{"formula": "B1 Si2 Ti6", "sg": "P-62m, no. 189", "xc": "LAK", "D(E) averaged from about 0.4 eV below to about 0.4 eV above E_F [states/eV per atom]": 0.588}
{"formula": "Mo1 Nb1 S4", "sg": "Cm, no. 8", "case": "atomically thin sheet, 2-layer slab", "xc": "r²SCAN+D3(BJ)", "energy of cleavage [J/m2]": 0.52}
{"formula": "Co1 Ge1 Pd1(100) slab", "sg": "P4/nmm, no. 129", "case": "5.4 Å slab", "xc": "GGA-PBEsol", "computed energy band gap [eV]": 0.00}
{"formula": "Mo1 Te4 W1", "sg": "Cm, no. 8", "xc": "rVV10", "remark": "without LO-TO splitting", "highest Γ-point phonon frequency [cm-1]": 262}
{"formula": "dhcp Al", "xc": "WC", "D(E) averaged from about 0.2 eV below to about 0.2 eV above E_F [states/eV per atom]": 0.401, "average electron speed at the Fermi level [10⁵ m/s]": 13.00}
{"formula": "I2 La1 O2 Y1", "sg": "Imma, no. 74", "case": "atomically thin sheet, 1L", "xc": "r²SCAN+D3(BJ)", "computed energy band gap [eV]": 4.13}
{"formula": "IrNiGe2", "sg": "Pmn21", "case": "(100) surface, 7.3 Å film", "xc": "GGA-PBE", "D(E) averaged from about 0.2 eV below to about 0.2 eV above E_F [states/eV per atom]": 0.603}
{"formula": "Ga1 In2 Te4", "sg": "P3m1, no. 156", "case": "atomically thin sheet, 2-layer slab", "xc": "r²SCAN", "remark": "doubtful", "electron work function [eV]": 4.00}
{"formula": "Al2 Cu1 Ir1(110) slab", "sg": "Cmme, no. 67", "case": "6.5 Å slab", "xc": "rev-vdW-DF2", "D(E) averaged from about 0.2 eV below to about 0.2 eV above E_F [states/eV per atom]": 0.499}
{"formula": "Al4 Cu1 Ni1 Pt2", "sg": "C2, no. 5", "xc": "GGA-PBE", "lattice parameter a [Å]": 5.963, "b [Å]": 11.81, "c-axis length [Å]": 3.129}
{"formula": "GeBiTe2", "sg": "P2/m", "case": "(110) surface, 6.2 Å film", "xc": "GGA-PBEsol", "E_surf [J/m2]": 0.22}
{"formula": "La2 Sn3 Zn6", "sg": "P-62m, no. 189", "xc": "LAK", "D(E) averaged from about 0.4 eV below to about 0.4 eV above E_F [states/eV per atom]": 0.186}
{"formula": "Nb1 Ti3", "sg": "I4/mmm, no. 139", "xc": "GGA-PBE", "lattice parameter a [Å]": 3.984, "c-axis length [Å]": 8.844, "mass per unit volume [g/cm³]": 5.594, "average distance from each atom to its closest neighbor [Å]": 2.817, "minimum nearest-neighbour distance [Å]": 2.817}
{"formula": "C1 Zr1", "case": "thin (001)-oriented layer, roughly 9 Å in thickness, outermost Zr sites occupied by Hf", "xc": "GGA-PBE", "average distance from each atom to its closest neighbor [Å]": 2.291, "distance between the outermost atomic planes [Å]": 7.038, "distance from a substituent to the closest unsubstituted atom of the slab [Å]": 2.234}
{"formula": "Al2 As3 Ga1 In1 Sb1", "sg": "Pm, no. 6", "xc": "PET-OMat-S (machine-learned potential)", "volume per atom [Å³/atom]": 26.6}
{"formula": "Hf1 O4 Ti1", "sg": "I-4m2, no. 119", "xc": "HSE06", "computed energy band gap [eV]": 3.65, "experiment": "Hf1 O4 Ti1 (orthorhombic, Pbcn): optical gap 3.42 eV (film, annealed, indirect allowed transition, XPS Hf:Ti 0.38:0.62, optical absorption)"}
{"formula": "Al1 Ni1", "case": "thin (110)-oriented layer, roughly 8 Å in thickness, outermost Al sites occupied by Cu", "xc": "GGA-PBEsol", "average distance from each atom to its closest neighbor [Å]": 2.401, "distance between the outermost atomic planes [Å]": 5.940, "distance from a substituent to the closest unsubstituted atom of the slab [Å]": 2.464}
{"formula": "Cu", "sg": "Fm-3m", "xc": "GGA-PBE", "lattice parameter a [Å]": 3.632, "mass per unit volume [g/cm³]": 8.811, "average distance from each atom to its closest neighbor [Å]": 2.568, "minimum nearest-neighbour distance [Å]": 2.568, "experiment": "a = 3.61 Å (cubic), density 8.96 g/cm³ (fc cubic, 293 K)"}
{"formula": "Ag1 Al4 Co1", "sg": "R-3m, no. 166", "case": "Pd_Co, substituted fraction x = 1/4", "xc": "LDA", "D(E) averaged from about 0.4 eV below to about 0.4 eV above E_F [states/eV per atom]": 0.462}
{"formula": "Be4 Se1 Te3", "sg": "P-43m, no. 215", "xc": "PBE+D3(BJ)", "average high-frequency dielectric constant": 7.235, "n_avg (long-wavelength limit, mean over directions)": 2.690, "signed birefringence (n_ε − n_ω)": 0.000}
{"formula": "Co2Al5", "sg": "P63/mmc", "case": "neutral Co vacancy (12-fold site), 28-atom cell", "xc": "AM05", "D(E) averaged from about 0.4 eV below to about 0.4 eV above E_F [states/eV per atom]": 0.308}
{"formula": "As2 Ga3 In1 Sb2", "sg": "R3m, no. 160", "xc": "GGA-PBE", "formation energy [eV atom⁻¹]": -0.21}
{"formula": "Al10 Mo1 Nb1", "sg": "R-3, no. 148", "case": "Mo_Nb^0, supercell of 48 atoms", "xc": "GGA-PBEsol", "D(E) averaged from about 0.4 eV below to about 0.4 eV above E_F [states/eV per atom]": 0.222}
{"formula": "Al6 Ni1 Ru1(11-20) slab", "sg": "P-6m2, no. 187", "case": "10.4 Å slab", "xc": "LDA", "average distance from each atom to its closest neighbor [Å]": 2.431, "slab thickness between the outermost nuclei [Å]": 8.725, "minimum nearest-neighbour distance [Å]": 2.285}